Relaxed structures from a DFT study of interstitial C near the interface of SiO2 on the polar faces of 4H-SiC (model 3)

They can include metastable forms and reference structures, such as a clean host or a free molecule. Learned potentials proposed many of the starting structures, and made any amorphous part.

A periodic cell (C92H8O62Si119, charge +2), relaxed in r2SCAN:
281
Lattice="11.0972 0 0 -0.4268 11.089 0 -0.2774 0.1456 26.3739" pbc="T T T"
C 4.125 4.517 0.604
C 3.274 7.505 0.579
C 0.041 0.076 0.737
C 8.032 0.81 0.659
C 5.032 1.548 0.69
C 1.961 2.207 0.74
C 10.131 3.036 0.713
C 7.134 3.784 0.665
C 1.157 5.245 0.732
C 6.312 6.73 0.749
C 5.505 9.667 0.662
C 9.298 5.992 0.773
C 0.336 8.198 0.778
C 8.51 9 0.806
C 2.419 10.434 0.834
Si 3.719 2.774 1.223
Si 9.774 1.287 1.254
Si 6.74 2.049 1.296
Si 0.728 3.522 1.316
Si 8.85 4.266 1.298
Si 5.851 5.003 1.29
Si 2.868 5.762 1.252
Si -0.103 6.482 1.346
Si 8.029 7.226 1.327
Si 5.012 7.963 1.283
Si 7.174 10.206 1.348
Si 4.192 10.908 1.268
Si 2.032 8.682 1.358
Si 10.23 9.471 1.387
Si 1.627 0.569 1.607
C 9.734 1.304 3.189
C 6.733 2.048 3.192
C 3.729 2.786 3.16
C 0.753 3.525 3.217
C 8.859 4.264 3.202
C 5.865 5.006 3.187
C 2.89 5.757 3.17
C -0.093 6.488 3.238
C 8.02 7.242 3.218
C 5.014 7.968 3.188
C 7.17 10.19 3.228
C 4.176 10.916 3.192
C 2.045 8.694 3.252
C 10.181 9.455 3.271
C 1.621 0.572 3.401
Si 6.308 0.326 3.834
Si 8.445 2.537 3.82
Si 5.444 3.282 3.805
Si 2.465 4.027 3.809
Si 10.57 4.763 3.838
Si 7.583 5.502 3.819
Si 4.591 6.243 3.813
Si 1.617 6.972 3.85
Si 6.729 8.461 3.828
Si 3.75 9.198 3.844
Si 3.351 1.075 3.871
Si 0.316 1.82 3.886
Si 9.73 7.726 3.856
Si 0.772 9.916 3.925
Si 8.883 10.682 3.853
C 6.311 0.327 5.74
C 8.445 2.542 5.732
C 5.454 3.286 5.719
C 2.474 4.029 5.726
C 10.581 4.77 5.743
C 7.589 5.506 5.727
C 4.601 6.249 5.721
C 6.733 8.463 5.732
C 3.34 1.076 5.771
C 0.329 1.817 5.776
C 1.622 6.984 5.752
C 9.726 7.732 5.754
C 3.751 9.208 5.752
C 0.768 9.937 5.808
C 8.876 10.681 5.758
Si 6.735 2.053 6.343
Si 8.873 4.273 6.34
Si 5.879 5.015 6.332
Si 2.901 5.754 6.347
Si 8.017 7.234 6.346
Si 5.029 7.971 6.349
Si 1.621 0.587 6.389
Si 9.723 1.316 6.37
Si 3.754 2.804 6.354
Si 0.768 3.542 6.358
Si -0.09 6.502 6.353
Si 2.049 8.707 6.384
Si 10.151 9.451 6.391
Si 7.166 10.182 6.359
Si 4.184 10.928 6.376
C 6.737 2.051 8.248
C 8.884 4.28 8.239
C 5.88 5.017 8.237
C -0.087 6.521 8.248
C 8.023 7.239 8.244
C 1.621 0.596 8.304
C 9.733 1.316 8.261
C 3.752 2.805 8.26
C 0.776 3.546 8.262
C 2.899 5.762 8.254
C 5.03 7.972 8.251
C 2.045 8.722 8.283
C 10.157 9.462 8.296
C 7.169 10.179 8.264
C 4.18 10.931 8.28
Si 7.171 3.785 8.835
Si 1.177 5.285 8.846
Si -0.09 0.098 8.925
Si 8.031 0.817 8.866
Si 5.024 1.572 8.882
Si 2.058 2.323 8.905
Si 10.163 3.038 8.86
Si 4.173 4.523 8.862
Si 9.31 6.017 8.852
Si 6.32 6.746 8.852
Si 3.322 7.493 8.873
Si 0.34 8.238 8.915
Si 8.457 8.953 8.902
Si 5.46 9.692 8.885
Si 2.473 10.444 8.911
C 7.181 3.785 10.719
C 1.157 5.307 10.734
C 9.327 6.022 10.746
C 6.327 6.742 10.749
C 8.04 0.807 10.755
C 5.019 1.577 10.81
C 10.176 3.036 10.761
C 4.16 4.537 10.793
C 3.309 7.5 10.781
C 8.472 8.943 10.825
C 5.458 9.682 10.796
C 2.473 10.455 10.823
C -0.083 0.111 10.855
C 2.064 2.344 10.863
C 0.346 8.257 10.852
Si 6.766 2.05 11.315
Si 8.905 4.291 11.294
Si 5.901 5.017 11.313
Si 2.841 5.783 11.309
Si 9.713 1.337 11.444
Si 0.757 3.607 11.354
Si -0.092 6.535 11.425
Si 8.041 7.197 11.405
Si 5.026 7.937 11.369
Si 7.18 10.174 11.386
Si 4.184 10.922 11.422
Si 1.634 0.604 11.46
Si 3.778 2.83 11.453
Si 2.056 8.744 11.462
Si 10.161 9.483 11.498
C 6.82 1.992 13.136
C 8.953 4.294 13.122
C 5.877 4.983 13.167
C 2.726 5.69 13.207
C 0.871 3.734 13.272
C 8.046 7.137 13.327
C 4.997 7.841 13.29
C 7.173 10.13 13.264
C 4.222 10.89 13.32
C 1.674 0.653 13.36
C 9.729 1.382 13.406
C -0.084 6.562 13.379
C 2.087 8.764 13.417
C 10.168 9.512 13.464
C 2.06 4.475 13.741
Si 4.535 6.064 13.745
Si 6.365 0.33 13.808
C 3.991 2.755 13.823
Si 6.757 8.357 13.804
Si 0.381 1.913 13.889
Si 8.385 2.69 13.886
Si 10.505 4.864 13.909
Si 7.587 5.316 13.889
Si 5.813 3.281 13.967
Si 1.591 7.082 14.017
Si 9.701 7.755 14.006
Si 3.854 9.164 13.975
Si 8.816 10.707 14.024
Si 3.414 0.993 14.057
Si 0.8 10.03 14.069
Si 3.13 3.841 15.06
C 7.279 3.776 15.14
O 6.436 0.489 15.434
O 4.213 5.239 15.44
O 6.742 8.21 15.416
O 0.282 2.031 15.487
O 10.248 4.761 15.53
H 9.686 7.694 15.488
O 1.858 7.098 15.648
O 4.219 9.088 15.601
O 8.46 10.66 15.65
O 3.325 0.748 15.673
O 0.956 10.137 15.727
H 7.292 3.762 16.226
O 2.375 3.372 16.401
Si 5.556 8.62 16.431
Si 7.092 11 16.495
Si 1.884 11.089 16.699
Si 1.018 2.499 16.831
Si 10.473 4.817 17.141
Si 4.533 5.765 17.078
O 5.228 7.205 17.157
Si 1.796 6.761 17.253
O 6.288 9.791 17.278
O 0.546 5.835 17.443
O 1.46 1.132 17.525
O 7.872 1.076 17.524
O -0.058 3.374 17.642
O 5.349 4.579 17.738
O 3.073 5.868 17.671
O 2.715 10.402 17.876
O 9.282 5.445 18.026
O 1.708 7.889 18.379
Si 7.566 1.569 19.015
O 6.996 3.084 19.013
Si 5.667 3.967 19.227
Si 9.589 6.205 19.47
O 10.463 7.588 19.451
Si 2.545 10.457 19.5
O 6.489 0.595 19.742
O 4.427 3.065 19.709
O 8.968 1.549 19.81
Si 0.85 8.185 19.753
O 1.101 9.79 19.891
O 8.136 6.609 20.007
O 3.792 9.541 19.985
O 3.027 0.867 20.113
O 5.918 5.189 20.236
O 10.405 5.098 20.341
O 5.845 7.815 20.462
Si 6.722 6.491 20.767
Si 3.808 2.084 20.857
Si 4.764 8.856 21.082
O 1.364 7.556 21.157
Si 6.26 0.515 21.365
Si 9.028 1.655 21.42
O 4.993 1.436 21.748
O 2.882 2.963 21.833
O 9.347 3.168 21.838
Si 10.322 4.451 21.829
O 5.581 10.066 21.8
O 10.137 0.66 22.017
O 7.587 1.172 22.015
O 2.747 5.623 22.104
O 3.826 8.015 22.075
O 7.037 6.301 22.342
Si 2.452 7.204 22.314
O 0.647 4.08 22.473
Si 2.25 4.191 22.673
O 9.607 5.565 22.729
O 8.733 9.647 23.25
Si 8.219 5.983 23.401
Si 9.508 11.056 23.457
O 1.996 7.573 23.861
O -0.117 11.016 24.115
O 2.678 4.175 24.249
O 8.629 7.278 24.249
Si 8.046 8.746 24.406
O 9.038 0.84 24.471
O 7.767 4.911 24.491
O 6.44 8.628 24.517
O 7.137 2.438 24.65
O 5.267 4.133 24.601
O 4.068 6.407 24.747
O 3.949 9.119 24.669
O 5.959 11.114 24.652
Si 3.162 7.737 25.04
Si 3.908 4.827 25.11
Si 7.592 1.003 25.178
Si 6.749 3.883 25.185
Si 5.374 9.688 25.177
Si 0.832 0.409 25.555
O 1.369 1.984 25.695
O 8.551 9.425 25.778
O 1.757 10.568 25.783
H 4.761 1.677 25.964
H 9.889 3.206 25.988
H 0.829 5.386 26.007
H 6.053 6.873 26.027
H 9.053 6.156 26.057
H 0.06 8.357 26.054

A periodic cell (C92H8O62Si119, charge +3, net moment 1 μB), relaxed in r2SCAN:
281
Lattice="11.0972 0 0 -0.4268 11.089 0 -0.2774 0.1456 26.3739" pbc="T T T"
C 4.128 4.523 0.598
C 3.275 7.517 0.573
C 0.03 0.068 0.733
C 8.029 0.807 0.657
C 5.036 1.553 0.681
C 1.978 2.174 0.707
C 10.135 3.027 0.71
C 7.137 3.784 0.661
C 1.165 5.232 0.725
C 6.311 6.731 0.743
C 5.506 9.669 0.659
C 9.3 5.989 0.766
C 0.334 8.196 0.765
C 8.505 8.995 0.794
C 2.426 10.463 0.801
Si 3.735 2.788 1.227
Si 9.752 1.286 1.265
Si 6.744 2.054 1.297
Si 0.71 3.527 1.334
Si 8.845 4.268 1.302
Si 5.856 5.006 1.291
Si 2.872 5.766 1.258
Si -0.109 6.475 1.348
Si 8.025 7.223 1.326
Si 5.014 7.967 1.286
Si 7.172 10.205 1.35
Si 4.21 10.916 1.275
Si 2.019 8.671 1.362
Si 10.213 9.457 1.392
Si 1.585 0.557 1.628
C 9.732 1.301 3.188
C 6.732 2.047 3.189
C 3.727 2.786 3.152
C 0.756 3.518 3.214
C 8.861 4.261 3.199
C 5.865 5.005 3.184
C 2.89 5.759 3.167
C -0.091 6.486 3.232
C 8.02 7.24 3.214
C 5.014 7.969 3.185
C 2.044 8.704 3.241
C 7.169 10.188 3.225
C 4.174 10.918 3.188
C 10.178 9.452 3.266
C 1.617 0.57 3.404
Si 6.309 0.326 3.839
Si 8.441 2.537 3.827
Si 5.446 3.283 3.81
Si 2.469 4.03 3.817
Si 10.566 4.764 3.845
Si 7.581 5.501 3.824
Si 4.594 6.244 3.818
Si 6.728 8.459 3.833
Si 3.753 9.199 3.848
Si 3.353 1.076 3.875
Si 0.307 1.819 3.901
Si 1.616 6.972 3.853
Si 9.725 7.723 3.861
Si 0.764 9.911 3.937
Si 8.877 10.678 3.861
C 6.309 0.326 5.738
C 8.444 2.541 5.731
C 5.452 3.285 5.716
C 2.473 4.029 5.723
C 10.582 4.769 5.74
C 7.588 5.505 5.725
C 4.6 6.248 5.718
C 1.622 6.986 5.746
C 6.732 8.461 5.73
C 3.749 9.208 5.747
C 3.338 1.076 5.767
C 0.327 1.817 5.778
C 9.725 7.73 5.751
C 0.766 9.936 5.808
C 8.875 10.68 5.757
Si 6.733 2.051 6.349
Si 8.872 4.272 6.346
Si 5.878 5.014 6.337
Si 1.62 0.587 6.398
Si 9.72 1.315 6.378
Si 3.753 2.803 6.361
Si 0.768 3.542 6.367
Si 2.902 5.754 6.352
Si -0.09 6.503 6.358
Si 8.015 7.233 6.352
Si 5.028 7.971 6.354
Si 2.05 8.708 6.391
Si 10.149 9.45 6.4
Si 7.164 10.181 6.365
Si 4.183 10.928 6.381
C 6.735 2.05 8.247
C 8.884 4.279 8.237
C 5.878 5.016 8.235
C -0.087 6.52 8.245
C 8.022 7.239 8.243
C 5.028 7.972 8.248
C 1.62 0.596 8.304
C 9.732 1.315 8.261
C 3.751 2.804 8.258
C 0.775 3.545 8.262
C 2.898 5.762 8.251
C 2.044 8.721 8.282
C 10.156 9.461 8.296
C 7.168 10.178 8.263
C 4.178 10.931 8.278
Si 7.17 3.784 8.838
Si 1.176 5.284 8.85
Si -0.091 0.097 8.93
Si 8.029 0.816 8.87
Si 5.022 1.573 8.888
Si 2.058 2.323 8.913
Si 10.162 3.037 8.864
Si 4.171 4.522 8.868
Si 9.309 6.016 8.856
Si 6.319 6.745 8.856
Si 3.321 7.492 8.876
Si 0.339 8.237 8.92
Si 8.456 8.952 8.908
Si 5.459 9.691 8.888
Si 2.472 10.444 8.916
C 7.179 3.784 10.718
C 1.156 5.306 10.733
C 9.326 6.021 10.745
C 6.326 6.742 10.748
C 8.039 0.806 10.754
C 5.017 1.578 10.81
C 10.174 3.035 10.761
C 4.158 4.535 10.793
C 3.308 7.5 10.779
C 8.47 8.942 10.824
C 5.456 9.681 10.795
C 2.472 10.456 10.822
C -0.084 0.111 10.854
C 2.064 2.345 10.864
C 0.345 8.256 10.851
Si 6.765 2.049 11.317
Si 8.903 4.29 11.296
Si 5.899 5.016 11.314
Si 2.84 5.783 11.31
Si 9.712 1.337 11.448
Si 0.756 3.606 11.356
Si -0.093 6.534 11.429
Si 8.04 7.197 11.408
Si 5.024 7.937 11.372
Si 7.178 10.172 11.39
Si 4.183 10.922 11.424
Si 1.633 0.604 11.462
Si 3.778 2.831 11.473
Si 2.054 8.744 11.464
Si 10.16 9.482 11.502
C 6.819 1.991 13.136
C 8.95 4.293 13.121
C 5.876 4.983 13.165
C 2.725 5.69 13.204
C 0.868 3.735 13.271
C 8.044 7.137 13.328
C 4.994 7.84 13.289
C 7.171 10.128 13.264
C 4.221 10.89 13.319
C 1.672 0.653 13.36
C 9.728 1.381 13.407
C -0.086 6.561 13.38
C 2.086 8.764 13.414
C 10.168 9.511 13.464
C 2.057 4.476 13.738
Si 4.534 6.063 13.747
Si 6.364 0.329 13.81
C 3.986 2.756 13.798
Si 6.754 8.354 13.808
Si 0.379 1.913 13.892
Si 8.383 2.689 13.887
Si 10.502 4.863 13.911
Si 7.584 5.316 13.89
Si 5.812 3.281 13.963
Si 1.591 7.084 14.016
Si 9.699 7.755 14.008
Si 3.853 9.164 13.975
Si 8.815 10.704 14.025
Si 3.412 0.992 14.053
Si 0.799 10.03 14.07
Si 3.131 3.84 15.051
C 7.276 3.776 15.139
O 6.437 0.49 15.434
O 4.215 5.238 15.434
O 6.735 8.201 15.418
O 0.281 2.033 15.489
O 10.238 4.754 15.529
H 9.684 7.694 15.49
O 1.87 7.103 15.644
O 4.217 9.093 15.599
O 8.459 10.655 15.649
O 3.328 0.753 15.67
O 0.961 10.138 15.726
H 7.288 3.761 16.226
O 2.384 3.367 16.392
Si 5.55 8.62 16.432
Si 7.092 10.997 16.495
Si 1.889 11.092 16.698
Si 1.025 2.501 16.83
Si 10.472 4.82 17.139
Si 4.526 5.763 17.077
Si 1.796 6.763 17.248
O 5.21 7.208 17.161
O 6.286 9.79 17.278
O 0.526 5.864 17.424
O 1.465 1.134 17.525
O 7.878 1.074 17.522
O -0.04 3.387 17.644
O 5.349 4.582 17.736
O 3.061 5.851 17.663
O 2.722 10.406 17.874
O 9.279 5.436 18.033
O 1.722 7.887 18.38
Si 7.57 1.572 19.009
O 6.997 3.084 19.009
Si 5.669 3.969 19.222
O 10.468 7.589 19.447
Si 9.593 6.207 19.467
Si 2.551 10.459 19.497
O 6.5 0.595 19.744
O 4.429 3.068 19.709
Si 0.854 8.186 19.745
O 8.972 1.559 19.808
O 1.108 9.79 19.891
O 8.143 6.613 20.015
O 3.798 9.543 19.986
O 3.034 0.866 20.12
O 5.922 5.189 20.236
O 10.411 5.104 20.344
O 5.848 7.815 20.47
Si 6.726 6.491 20.763
Si 3.817 2.084 20.855
Si 4.768 8.86 21.082
O 1.365 7.555 21.154
Si 6.268 0.516 21.364
Si 9.032 1.663 21.414
O 5.005 1.442 21.75
O 2.893 2.962 21.84
O 9.352 3.172 21.848
Si 10.328 4.454 21.827
O 5.585 10.069 21.807
O 10.146 0.669 22.016
O 7.6 1.165 22.021
O 2.76 5.627 22.11
O 3.828 8.026 22.085
O 7.041 6.297 22.343
Si 2.455 7.208 22.303
O 0.653 4.082 22.477
Si 2.256 4.193 22.664
O 9.62 5.566 22.74
O 8.72 9.647 23.244
Si 8.225 5.982 23.393
Si 9.497 11.052 23.439
O 1.998 7.572 23.86
O -0.123 10.996 24.115
O 2.676 4.178 24.251
O 8.627 7.278 24.253
Si 8.038 8.741 24.398
O 9.053 0.833 24.483
O 7.773 4.917 24.497
O 6.433 8.627 24.521
O 7.151 2.441 24.649
O 5.27 4.127 24.602
O 3.937 9.134 24.677
O 5.962 11.118 24.652
O 4.082 6.412 24.753
Si 3.168 7.736 25.023
Si 3.913 4.829 25.097
Si 7.598 1.004 25.171
Si 6.756 3.886 25.176
Si 5.372 9.694 25.169
Si 0.785 0.399 25.553
O 1.403 1.968 25.712
O 8.548 9.423 25.772
O 1.783 10.646 25.796
H 4.768 1.681 25.956
H 9.888 3.202 25.985
H 0.836 5.37 26
H 9.05 6.153 26.05
H 6.053 6.874 26.021
H 0.05 8.349 26.041

A periodic cell (C92H8O62Si119, charge +4), relaxed in r2SCAN:
281
Lattice="11.0972 0 0 -0.4268 11.089 0 -0.2774 0.1456 26.3739" pbc="T T T"
C 4.127 4.526 0.592
C 3.275 7.521 0.566
C 0.03 0.068 0.726
C 8.027 0.808 0.651
C 5.033 1.556 0.674
C 1.979 2.166 0.693
C 10.135 3.027 0.703
C 7.135 3.785 0.655
C 1.166 5.233 0.717
C 6.308 6.732 0.736
C 5.505 9.671 0.654
C 9.299 5.989 0.759
C 0.334 8.196 0.758
C 8.505 8.993 0.779
C 2.428 10.465 0.789
Si 3.733 2.796 1.223
Si 9.745 1.288 1.262
Si 6.741 2.058 1.292
Si 0.702 3.536 1.333
Si 8.837 4.272 1.298
Si 5.851 5.009 1.287
Si 2.87 5.772 1.255
Si -0.115 6.479 1.345
Si 8.017 7.225 1.322
Si 5.009 7.972 1.282
Si 7.166 10.21 1.345
Si 4.208 10.921 1.274
Si 2.014 8.673 1.361
Si 10.208 9.46 1.389
Si 1.575 0.56 1.626
C 3.726 2.786 3.147
C 9.733 1.3 3.184
C 6.732 2.046 3.185
C 0.759 3.517 3.207
C 8.862 4.26 3.194
C 5.865 5.005 3.179
C 2.891 5.761 3.163
C -0.09 6.486 3.226
C 8.02 7.239 3.208
C 5.014 7.969 3.18
C 2.045 8.705 3.237
C 7.171 10.186 3.22
C 4.175 10.919 3.185
C 10.179 9.452 3.261
C 1.618 0.57 3.399
Si 6.306 0.327 3.84
Si 8.437 2.538 3.829
Si 5.445 3.285 3.811
Si 2.469 4.033 3.82
Si 10.562 4.768 3.847
Si 7.577 5.503 3.826
Si 4.592 6.247 3.819
Si 6.725 8.46 3.835
Si 3.752 9.201 3.849
Si 3.353 1.078 3.878
Si 0.304 1.821 3.903
Si 1.615 6.974 3.855
Si 9.721 7.724 3.862
Si 0.762 9.912 3.941
Si 8.874 10.68 3.864
C 6.31 0.324 5.735
C 8.445 2.541 5.728
C 5.452 3.284 5.713
C 2.474 4.03 5.721
C 10.583 4.768 5.737
C 7.589 5.504 5.722
C 4.601 6.248 5.715
C 1.622 6.987 5.743
C 9.725 7.73 5.748
C 6.732 8.46 5.728
C 3.75 9.208 5.745
C 3.338 1.076 5.766
C 0.329 1.817 5.776
C 0.767 9.936 5.807
C 8.875 10.679 5.755
Si 5.879 5.012 6.343
Si 1.623 0.586 6.406
Si 9.723 1.313 6.383
Si 6.734 2.048 6.354
Si 3.755 2.801 6.368
Si 0.771 3.541 6.373
Si 8.874 4.27 6.351
Si 2.905 5.753 6.358
Si -0.087 6.502 6.364
Si 8.017 7.232 6.358
Si 5.03 7.97 6.359
Si 2.052 8.707 6.396
Si 10.152 9.448 6.407
Si 7.165 10.179 6.371
Si 4.185 10.926 6.386
C 6.735 2.049 8.245
C 8.885 4.279 8.235
C 5.878 5.016 8.235
C 2.898 5.761 8.25
C -0.087 6.52 8.245
C 8.023 7.238 8.242
C 5.029 7.971 8.247
C 1.621 0.596 8.305
C 9.732 1.314 8.26
C 3.751 2.804 8.259
C 0.777 3.544 8.262
C 2.044 8.721 8.281
C 10.156 9.46 8.296
C 7.168 10.176 8.263
C 4.179 10.93 8.278
Si 7.171 3.782 8.843
Si -0.089 0.095 8.938
Si 8.03 0.814 8.876
Si 5.022 1.571 8.896
Si 2.061 2.322 8.923
Si 10.163 3.036 8.871
Si 4.172 4.519 8.876
Si 1.178 5.284 8.856
Si 9.311 6.015 8.862
Si 6.32 6.744 8.862
Si 3.323 7.491 8.882
Si 0.341 8.235 8.927
Si 8.457 8.95 8.915
Si 5.459 9.69 8.895
Si 2.474 10.443 8.922
C 7.18 3.783 10.717
C 1.156 5.305 10.733
C 9.326 6.02 10.747
C 6.327 6.741 10.749
C 8.04 0.804 10.755
C 5.017 1.578 10.812
C 10.175 3.034 10.761
C 4.159 4.534 10.794
C 3.308 7.499 10.779
C 8.471 8.94 10.826
C 5.456 9.679 10.795
C 2.472 10.455 10.823
C -0.083 0.109 10.855
C 2.066 2.344 10.867
C 0.345 8.255 10.851
Si 6.764 2.047 11.322
Si 8.902 4.289 11.301
Si 5.899 5.016 11.319
Si 2.84 5.782 11.316
Si 0.756 3.606 11.362
Si -0.093 6.533 11.436
Si 8.039 7.195 11.415
Si 5.024 7.935 11.379
Si 7.178 10.17 11.396
Si 4.184 10.922 11.43
Si 1.633 0.604 11.468
Si 9.712 1.336 11.455
Si 3.779 2.832 11.494
Si 2.055 8.743 11.47
Si 10.16 9.482 11.509
C 6.82 1.989 13.137
C 8.95 4.291 13.123
C 5.876 4.981 13.166
C 2.726 5.688 13.204
C 0.868 3.733 13.273
C 8.044 7.135 13.331
C 4.994 7.837 13.291
C 7.171 10.126 13.266
C 4.221 10.888 13.32
C 1.671 0.651 13.361
C 9.728 1.379 13.408
C -0.086 6.559 13.382
C 2.086 8.763 13.414
C 10.168 9.51 13.466
C 2.056 4.475 13.737
Si 6.364 0.327 13.815
C 3.983 2.756 13.782
Si 4.534 6.059 13.755
Si 6.753 8.352 13.814
Si 0.379 1.912 13.897
Si 8.383 2.687 13.893
Si 10.501 4.862 13.917
Si 7.584 5.313 13.895
Si 5.813 3.279 13.965
Si 1.591 7.083 14.02
Si 9.699 7.753 14.014
Si 3.853 9.162 13.98
Si 8.815 10.702 14.03
Si 3.412 0.99 14.056
Si 0.8 10.028 14.075
Si 3.131 3.84 15.05
C 7.274 3.774 15.142
O 6.438 0.489 15.436
O 4.216 5.237 15.432
O 6.732 8.197 15.422
O 0.279 2.033 15.493
O 10.233 4.75 15.531
H 9.684 7.694 15.495
O 1.874 7.104 15.643
O 4.217 9.093 15.601
O 3.33 0.757 15.67
O 0.966 10.138 15.727
O 8.459 10.652 15.651
H 7.286 3.76 16.228
O 2.387 3.362 16.388
Si 5.549 8.619 16.439
Si 7.092 10.995 16.5
Si 1.893 11.093 16.701
Si 1.026 2.5 16.834
Si 10.47 4.82 17.142
Si 4.524 5.762 17.082
Si 1.796 6.762 17.248
O 5.205 7.207 17.164
O 6.286 9.789 17.281
O 0.52 5.87 17.417
O 1.466 1.133 17.526
O 7.88 1.075 17.521
O -0.037 3.39 17.646
O 5.349 4.58 17.735
O 3.056 5.843 17.66
O 2.727 10.407 17.876
O 9.276 5.435 18.034
O 1.725 7.888 18.378
Si 7.571 1.573 19.007
O 6.997 3.084 19.009
Si 5.669 3.969 19.223
O 10.468 7.591 19.442
Si 9.591 6.211 19.465
Si 2.552 10.46 19.498
O 6.505 0.594 19.746
O 4.429 3.07 19.713
Si 0.853 8.189 19.74
O 8.974 1.564 19.806
O 1.108 9.791 19.89
O 8.144 6.618 20.017
O 3.797 9.543 19.988
O 3.037 0.865 20.124
O 5.924 5.189 20.236
O 10.409 5.107 20.344
O 5.846 7.815 20.472
Si 6.726 6.492 20.759
Si 3.821 2.083 20.857
O 1.363 7.554 21.149
Si 4.768 8.861 21.082
Si 6.271 0.514 21.363
Si 9.032 1.668 21.41
O 5.011 1.443 21.753
O 2.898 2.957 21.848
Si 10.328 4.455 21.823
O 5.585 10.068 21.813
O 9.349 3.175 21.853
O 10.152 0.677 22.013
O 7.606 1.157 22.026
O 2.764 5.626 22.111
O 3.828 8.029 22.09
O 7.042 6.302 22.343
Si 2.455 7.207 22.292
O 0.653 4.08 22.474
Si 2.255 4.192 22.656
O 9.625 5.564 22.747
O 8.716 9.649 23.237
Si 8.228 5.985 23.386
Si 9.497 11.053 23.426
O 1.996 7.567 23.856
O -0.123 10.984 24.109
O 2.668 4.182 24.252
O 8.629 7.278 24.255
Si 8.037 8.739 24.386
O 9.062 0.826 24.489
O 7.771 4.93 24.502
O 6.432 8.628 24.524
O 7.162 2.446 24.645
O 5.266 4.12 24.6
O 3.932 9.141 24.677
O 5.96 11.124 24.651
O 4.09 6.415 24.755
Si 3.168 7.736 25.006
Si 3.91 4.83 25.083
Si 7.601 1.006 25.157
Si 6.756 3.89 25.163
Si 5.369 9.698 25.157
Si 0.783 0.392 25.539
O 1.41 1.963 25.712
O 8.549 9.419 25.768
O 1.79 10.655 25.791
H 4.765 1.684 25.949
H 9.889 3.201 25.978
H 0.837 5.369 25.992
H 9.045 6.157 26.041
H 6.05 6.876 26.015
H 0.048 8.35 26.033
